DFT results

At the HSE06 level, CaSiAs2 in I-42d shows a theoretical bandgap energy of 1.5 eV.

At the r²SCAN level, La4NiN(021) surface in Cmc2_1 shows a specific surface energy of 0.7 J m-2.

According to r²SCAN+rVV10, LaPt3B in P4mm has a magnetic moment per atom of 0.0 μ_B/atom.

According to PET-MAD, ZrBeSi(10-12) surface in P6_3/mmc has a transition-state energy ETS for dissociative adsorption of H2 (ML force field for both relaxation and energies) of -0.40 eV, a MLIP molecular adsorption energy of H2 (MLIP-relaxed structures) of -0.52 eV and a MLIP energy of adjacent coadsorbed H2 fragments (MLIP-relaxed structures) of -2.52 eV.

At the r²SCAN+rVV10 level, potassium hexafluoroplatinate in Pnnm shows a crystal density of 5.03 g/cm3 and a crystal binding energy relative to isolated atoms of 3.89 eV/atom.

According to GGA-PBE, Cu–0.15 at.% Nb alloy (90 nm grain size, Σ5(310) GBs) has a GB self-diffusion activation energy (solute-covered boundary) of 1.41 eV and an energy change on segregation of -1.40 eV.

At the r²SCAN level, zircon-type tantalum orthoborate (gap: HSE06, wavelength: 589, thickness: 500) shows a theoretical Kane energy EP of the lowest direct interband transition of 0.09 eV.

According to HSE (33% exact exchange) defect energies in mass action, GaAs doped to 10^19.08 cm⁻³ with beryllium, grown at 880 °C in 10^−1 bar of hydrogen with the anion chemical potential a fraction 0.53 of the way from the anion-poor to the anion-rich limit, and subsequently annealed at 550 °C has a log10 of the free hole concentration p in cm⁻³ of 19.08 and a decimal logarithm of the compensation charge density in cm⁻³ of 14.34.